1. bare Si(100), with buckled dimers (p(2×2)), surface Si atom (bonded to H and 3 Si; 0.2 Å below the adsorbate-free surface's top heavy atom) beside reacted HCOOH (split into CHO2 (on Si) and H (on Si)), coverage 0.85 per nm²: r2SCAN ΔSCF on r2SCAN+rVV10 geometries (remark: other products may be lower) Si 2p3/2 core-level binding energy (CLBE, from the surface's pre-adsorption vacuum level, aligned to one measured peak) 104.57 eV, Si 2p3/2 BE shift from the substrate signal 0.32 eV, initial-state component of the Si 2p3/2 binding energy shift with respect to the substrate line 0.07 eV, relaxation contribution to the Si 2p3/2 chemical shift with respect to the substrate peak 0.25 eV